La4PaRu2 in C2/c, no. 15 | r²SCAN | atomic volume: 29.0 Å3/atom
YNb4TcRu4 in R-3m, no. 166 | r²SCAN | atomic volume: 16.5 Å3/atom
CePtN in P4/nmm, no. 129 | r²SCAN | atomic volume: 18.2 Å3/atom
RbPt4Si3 in P4/mmm | r²SCAN | atomic volume: 20.1 Å3/atom
LiRaLaCl6 in P3, no. 143 | r2SCAN+rVV10 | atomic volume: 25.7 Å3/atom
In4Se5 in P3m1, no. 156 | HSE06+D3 | atomic volume: 26.4 Å3/atom
PbCdF6 in R-3, no. 148 | r²SCAN | atomic volume: 15.6 Å3/atom
YbIn2Sn in P4/mmm, no. 123 | r²SCAN | atomic volume: 24.9 Å3/atom
Li2Ca3Ge2Te6 in R-3m, no. 166 | r2SCAN+rVV10 | atomic volume: 28.2 Å3/atom
SrSnSe2 in Pm, no. 6 | r2SCAN+rVV10 | atomic volume: 29.4 Å3/atom
Mg2Rh in I4/mmm, no. 139 | r²SCAN | atomic volume: 16.9 Å3/atom
Ho2CrO6 in C2/c | r²SCAN | atomic volume: 12.0 Å3/atom
HgSi2O4 in R-3m, no. 166 | r²SCAN | atomic volume: 18.1 Å3/atom
YRh3C in Pm-3m, no. 221 | r²SCAN | atomic volume: 14.3 Å3/atom
Lu2AgAuO4 in P2/m | r²SCAN | atomic volume: 15.6 Å3/atom
K2Ba2Pt in R3m, no. 160 | r2SCAN+rVV10 | atomic volume: 54.9 Å3/atom